First-principles data

When Ag₄Cl₃F (P4/mmm, no. 123) is calculated with DFT (PBEsol), the atomic volume is 18.8 A^3/atom.
We ran DFT-LDA on Se₄Ti₅ (I4/m, no. 87) (biaxial ε_∥ = +1.5%, (001) plane) and found that its electronic DOS in a window of about ±0.2 eV centered on the Fermi energy is 0.793 states/eV per atom.